Computed values

HgCd5S6 (space group P3m1), +1.12% shear deformation between [0001] and [11-20]; MACE-MPA-0 (machine-learned potential); energy relative to the unstrained cell 0.133 meV/atom; shear stress 0.143 GPa